[harmonic transition-state theory on rev-vdW-DF2] elementary step CH3CH2CH2C* → CH3CH2CHC* + H* at the Co/Si-terminated (100) surface of CoSi (remark: this method missed its lab check on barriers): log10 of the forward rate constant in s⁻¹ (200 °C) = 7.1, log10 of the forward rate constant in s⁻¹ (300 °C) = 8.2, log10 of the forward rate constant in s⁻¹ (400 °C) = 9.1, log10 of the backward rate constant in s⁻¹ (300 °C, per site at unit coverages) = 10.0